Computed values

crystal, symmetry, theory, remark, result
YScAgGa, F-43m, DFT-r2SCAN, -, mean Bader charge (Y) 1.57 e; mean Bader charge (Sc) 1.48 e; mean Bader charge (Ag) -1.39 e; mean Bader charge (Ga) -1.66 e
LaNiZnSn2, P4/nmm, DFT-r2SCAN, -, nearest neighbours (Ni–Sn) 2.50 Å; nearest neighbours (Zn–Sn) 2.75 Å; nearest neighbours (La–Sn) 3.39 Å
Ca3Y3ScSe8, R-3m, r2SCAN+rVV10, -, mean Bader charge (Ca) 1.45 e; mean Bader charge (Y) 1.85 e; mean Bader charge (Sc) 1.76 e; mean Bader charge (Se) -1.46 e
TiSb, P213, DFT-r2SCAN, "metallic, and in good metals electrons carry most of the heat", bulk over shear modulus 1.91; longitudinal sound speed 5.12 km/s; transverse sound speed 2.84 km/s; mean sound speed 3.17 km/s; Debye temperature 349 K; minimum lattice thermal conductivity 0.83 W/(m K)